Calculated properties

Q: What does PBE+D3(BJ) give for zirconium-site tantalum (TaZr) in Hf₂ZrSe₆ (space group No. 164) (substitution level 1/4)?
A: The length of lattice vector a is 3.695 Å, the unit-cell parameter c is 18.22 Å, the mean distance between the dopant and its 6 nearest neighbours is 2.615 Å and the relative change in mean atomic volume is -1.451 %.

Q: What does LDA give for ScAlIn₂O₆ (space group No. 8)?
A: The hole effective mass m_h* harmonically averaged over directions is 3.164 m₀.

Q: What does GGA-PBE give for the (100) face of Hf₂Mo₂CN (space group No. 65) (13.9 Å slab)?
A: The mean density of states in a window of roughly ±0.2 eV centred on E_F is 0.685 states/eV per atom.

Q: What does r²SCAN give for the (001) face of rock-salt tantalum carbide (8.9 Å slab)?
A: The theoretical band gap is 0.00 eV.

Q: What does GGA-PBEsol give for Ge substituting for Al in A15 Nb3Al (space group Pm-3n) (1 in 8)?
A: The mean density of states in a window of roughly ±0.4 eV centred on E_F is 1.233 states/eV per atom.

Q: What does PBEsol+U give for CdZnAl₃GaO₈ (space group No. 160)?
A: The hole effective mass m_h* harmonically averaged over directions is 1.096 m₀ and the energy relative to the composition-weighted average of CdZnGa₄O₈ and CdZnAl₄O₈ in their F4̄3m forms is 3.785 meV per atom.

Q: What does MS2 give for a neutral Si vacancy in WGeSi (space group I4mm) (27-atom cell, from the pure elements) (remark: doubtful: it includes the strain energy of another functional's geometry)?
A: The E_form is 1.86 eV.

Task: estimate the r2SCAN+SOC result for the (110) face of RuPdZnPb (space group No. 99) (9.1 Å slab).
Answer: electron work function 4.38 eV

Q: What does GGA-PBEsol give for cobalt-site nickel (NiCo) in CoAl₇ (space group No. 2) (substitution level 1/4)?
A: The substitutional energy is -0.18 eV.

Task: estimate the AM05 result for the (101̄0) face of NiAs-type chromium antimonide (space group No. 194) (10.1 Å slab).
Answer: mean density of states in a window of roughly ±0.2 eV centred on E_F 0.570 states/eV per atom, spin polarization ratio near the Fermi energy 31.50 % and largest local magnetic moment (spin contribution) 3.135 μ_B

Task: estimate the GGA-PBEsol result for the (010) face of ordered Zr₀.₅Ti₀.₅N (space group No. 59) (4.5 Å slab).
Answer: electron work function 2.54 eV

Q: What does revPBE+D3(BJ) give for the (0001) face of potassium phosphide (space group No. 194) (20.3 Å slab) (remark: doubtful: it includes the strain energy of another functional's geometry)?
A: The surface energy γ is 0.37 J/m2.

Task: estimate the PBE+D3(BJ) result for the (001) face of rutile-type silica (5.4 Å slab).
Answer: electron affinity 3.66 eV
In experiments on SiO2 (amorphous), the electron affinity is 0.9 eV (298 K).

Q: What does GGA-PBEsol give for the (110) face of gallium phosphate (space group No. 20) (9.9 Å slab)?
A: The average nearest-neighbor distance is 1.594 Å, the z_max − z_min of the slab's atomic positions is 7.104 Å and the shortest interatomic distance is 1.522 Å.

Q: What does HSEsol give for the (010) face of Al₃InP₂Sb₂ (space group No. 8) (6.3 Å slab)?
A: The VBM depth below vacuum is 5.67 eV.

Q: What does revPBE give for a neutral N vacancy (next to 6 Sc) in ScInN2 (space group P-3m1) (36-atom cell, from the pure elements) (remark: doubtful: it includes the strain energy of another functional's geometry)?
A: The E_form is 3.89 eV.